At the r²SCAN level, N on the B site (N_B) (site 1 of 3) in Ta₃W₃B₄ [Cm] (on 1 of 12 sublattice sites) shows a substitution energy of 2.2 eV. According to LDA, Zn on the Cd site (Zn_Cd) in Ag₂CdGeS₄ [Pna2₁] (on 1 of 4 sublattice sites) (remark: doubtful: it includes the strain energy of another functional's geometry) has a substitution energy of -0.4 eV. At the HSE06 level, Zn on the Ag site (Zn_Ag) (site 1 of 2) in BeAg₂SiSe₄ [I4̄] (on 1 of 10 sublattice sites) (remark: doubtful: it includes the strain energy of another functional's geometry) shows a substitution energy of 1.2 eV. According to r²SCAN, P substituting for N in LaIr2B2N [I4/mmm] (1 in 5) (remark: doubtful) has a substitution energy of 1.9 eV. At the PBEsol level, Ag substituting for Pd (13-fold site) in Pd3Ge [I4/mcm] (1 in 24) shows a substitution energy of 0.7 eV. According to r²SCAN+rVV10, Ga on the Ge site (Ga_Ge) (site 3 of 3) in K₂Cu₃Ge₅O₁₄ [P1̄] (on 1 of 5 sublattice sites) has a substitution energy of 0.4 eV. At the WC level, Au on the Pd site (Au_Pd) in Pd₂NiZn [Fm3̄m] (on 1 of 16 sublattice sites) (remark: doubtful: it includes the strain energy of another functional's geometry) shows a substitution energy of 0.3 eV. According to PET-OMAD-S (machine-learned potential), Li on the Au site (Li_Au) in La₃Au₂Ag₃ [P31m] (on 1 of 6 sublattice sites) has a substitution energy of 1.7 eV. According to PET-OMat-S (machine-learned potential), Se substituting for Sb (site 1 of 2) in hexagonal GeSb4Te7 [P-3m1] (1 in 16) (remark: doubtful: it includes the strain energy of another functional's geometry) has a substitution energy of 1.0 eV. At the SOGGA level, Cu on the Zn site (Cu_Zn) (next to 4 Co and 8 Zn) in MnCoZn₂ [P4mm] (on 1 of 16 sublattice sites) (remark: doubtful: it includes the strain energy of another functional's geometry) shows a substitution energy of 0.4 eV. According to r²SCAN, Si substituting for In (site 1 of 2) in MgIn2HfO6 [R3] (1 in 8) has a substitution energy of -0.1 eV. At the HSE06 level, C on the N site (C_N) in Ca₃N [P6₃/mcm] (on 1 of 6 sublattice sites) (remark: doubtful: it includes the strain energy of another functional's geometry) shows a substitution energy of 3.1 eV. At the r²SCAN+D4 level, Sr substituting for In (3-fold site) in In3Se4 [R-3m] (1 in 12) (remark: doubtful) shows a substitution energy of -2.4 eV. According to r²SCAN, Ta on the Zr site (Ta_Zr) in MgZrRhIn [F4̄3m] (on 1 of 16 sublattice sites) (remark: doubtful) has a substitution energy of 1.5 eV. According to PBEsol, Br on the Te site (Br_Te) (7-fold site) in CuAu₂Te₄ [C2/m] (on 1 of 16 sublattice sites) has a substitution energy of -0.2 eV. According to AM05, Ba on the K site (Ba_K) in KPbF₂Br [C2/c] (on 1 of 6 sublattice sites) (remark: doubtful: it includes the strain energy of another functional's geometry) has a substitution energy of -0.4 eV. According to r²SCAN, Ti on the Si site (Ti_Si) in hexagonal yttrium disilicide (on 1 of 24 sublattice sites) (remark: doubtful) has a substitution energy of 0.1 eV. At the SevenNet-0+D3(BJ) (machine-learned potential) level, I on the S site (I_S) (site 2 of 3) in Cu₂ZnSiS₄ (copper zinc silicon sulfide) [Pmn2₁] (on 1 of 16 sublattice sites) shows a substitution energy of 1.1 eV. At the WC level, Sn on the Al site (Sn_Al) in NiCuZnAl [P4mm] (on 1 of 8 sublattice sites) (remark: doubtful: it includes the strain energy of another functional's geometry) shows a substitution energy of 1.6 eV. At the PET-OMAD-S (machine-learned potential) level, Hf on the Ti site (Hf_Ti) (site 1 of 3) in Ti₅Ta₃C₄ [R3m] (on 1 of 20 sublattice sites) shows a substitution energy of 0.2 eV. According to SCAN+rVV10, Cu on the Zn site (Cu_Zn) in MgHgZn₂Se₄ [I4̄2m] (on 1 of 8 sublattice sites) (remark: doubtful: it includes the strain energy of another functional's geometry) has a substitution energy of 1.7 eV. At the r²SCAN+SOC level, As substituting for C (site 6 of 6) in GeSi3C3Sn [P1] (1 in 12) (remark: doubtful: it includes the strain energy of another functional's geometry) shows a substitution energy of 0.6 eV. At the PBEsol level, Ge substituting for Sb in Y3Cu3Sb4 [I-43d] (1 in 16) shows a substitution energy of 0.8 eV. At the PBEsol level, Al on the Si site (Al_Si) in LiInSi₂O₆ [C2/c] (on 1 of 8 sublattice sites) (remark: doubtful) shows a substitution energy of 2.6 eV.